Calculations on a surface Rh atom (bonded to H and 9 Rh, and to C and Pt of the adsorbate; 0.1 Å above the adsorbate-free surface's top heavy atom) beside intact adsorbed Pt(MeCp)Me3 on bare (111)-oriented rhodium surface (adsorbate coverage of 1.01 per nm²) with RPBE ΔSCF on r2SCAN+rVV10 geometries (remark: its lab check passed, but had no case like this; partly dissociated, with a bond stretched by over 18%) yield a Rh 3d5/2 core-level binding energy relative to E_F (calibrated against one experimental peak) of 307.12 eV and a ΔBE(Rh 3d5/2) vs. the substrate peak of -0.10 eV.